Computed values

Task: estimate the the study of a defect (r²SCAN, against HSE06's band edges) result for interstitial Ni in PtS (P42/m).
Answer: defect's formation energy in mid-gap, under the growth that favours it 1.24 eV and interstitial's formation energy in mid-gap, from its element 1.11 eV

Q: What does the study of a defect in DD-RSH-CAM (with r²SCAN+rVV10's lattice and size correction) give for interstitial H in MgSnF4 (C2)?
A: The defect's acceptor level by DD-RSH-CAM, above the valence-band top is 3.46 eV, the defect's deepest level by DD-RSH-CAM, from the nearer band edge is 2.57 eV, the interstitial hydrogen's donor level below the conduction-band bottom, by DD-RSH-CAM is 2.57 eV and the formation energy of interstitial H⁺ at the valence-band top, from H2 gas, by DD-RSH-CAM is -1.46 eV.